Calculated properties

We ran HSE06 hybrid DFT on Li in an interstitial position adjacent to Sn on the Hf site (Li<sub>i</sub>–Sn<sub>Hf</sub>) in monoclinic HfO<sub>2</sub> in P2<sub>1</sub>/c (charge 0, spin 1/2, about C1 symmetry, nucleus: Li with 5 O at 1.84 to 2.22 Å, 1 Sn at 2.40 Å and 2 Hf at 2.66 to 2.82 Å, part of the defect, 2.4 Å from the atom with the most spin) (remark: this charge is never the stable one) and found that its smallest-magnitude principal value of the ⁷Li hyperfine tensor is 4.96 MHz, its intermediate-magnitude principal value of the ⁷Li hyperfine tensor is 5.30 MHz and its A(⁷Li) principal value (largest in magnitude) is 10.7 MHz.